Simulation summary

* an isolated pair of neutral S and Cd atoms, lowest electronic state found, relative to the separate atoms: scalar-relativistic ωB97M-V (remark: not checked against measurements) interaction energy (1.2 Å apart) 46.36 eV, interaction energy (1.3 Å apart) 30.16 eV, interaction energy (1.4 Å apart) 19.36 eV, interaction energy (1.5 Å apart) 12.04 eV, interaction energy (1.6 Å apart) 7.096 eV, interaction energy (1.8 Å apart) 1.624 eV